First-principles data

| Formula | System | Theory | Remark | log10 of the rate in s⁻¹ at which a free site reacts over the barrier with the gas at 1 Torr, 25 °C | log10 of the rate in s⁻¹ at which a free site reacts over the barrier with the gas at 1 Torr, 250 °C | log10 of the rate in s⁻¹ at which a free site reacts over the barrier with the gas at 1 Torr, 600 °C | log10 of the rate coefficient in s⁻¹ for crossing the activation barrier from the adsorbed state, 25 °C | log10 of the rate coefficient in s⁻¹ for crossing the activation barrier from the adsorbed state, 250 °C | log10 of the rate coefficient in s⁻¹ for crossing the activation barrier from the adsorbed state, 600 °C |
|---|---|---|---|---|---|---|---|---|---|
| H-terminated Si(100)-(2×1), one H per dimer atom | etch step H2O2(g) → H2O (near the surface, with no covalent bond to it) + O (on a further Si and a further Si), with the surface's Si-Si parted (the first reaction of H2O2 near the Si-Ge back bond of (*Ge)2(*GeH)SiH; Ge in place of three of the site's Si neighbours), 1.18 nm² supercell | transition-state theory on rev-vdW-DF2//r2SCAN+rVV10 | r2SCAN+rVV10 missed its lab check on barriers; another bond may react more easily | -3.0 | -0.7 | 0.7 | 3.4 | 7.1 | 9.2 |